## Sr2ZnPBi [P2_1/m]
GGA-PBEsol results
θD from elastic constants: 203.1 K

## PdNiGe2 [P2_1/m], uniaxially strained by -1.2% along [001]
PET-MAD-S 1.6 (machine-learned potential) results
total energy per atom referenced to zero strain: 0.769 meV per atom
stress along the uniaxial loading direction (positive for tension): -1.319 GPa

## Cd2FeHgTe4 [Pmm2], uniaxially strained by +2.25% along [010]
HISS results
volume per atom: 33.8 Å³/atom

## CdHg3MgSe5 [Imm2], at 3 GPa
GGA-PBEsol results
remark: doubtful
imaginary part of the refractive index at 589 nm: 0.832

## Hf5Au3 [P4/mmm]
r2SCAN meta-GGA results
lowest optical phonon frequency at Γ (imaginary shown as negative): 41.32 cm^-1

## rhombohedral KNbO3 [R3m], (10-10) plane strained biaxially by -1%
GGA-PBEsol results
total energy per atom referenced to zero strain: 1.652 meV per atom
avg. in-plane stress (+ = tension): -2.219 GPa

## NiIr2Cu21 [P2/m]
PET-OMat-S (machine-learned potential) results
lowest optical phonon frequency at Γ (imaginary shown as negative): 47.39 cm^-1

## HfMn2Ga5 [I4/mmm], ferromagnetic (101) planes stacked antiferromagnetically
GGA-PBEsol results
volume per atom: 14.8 Å³/atom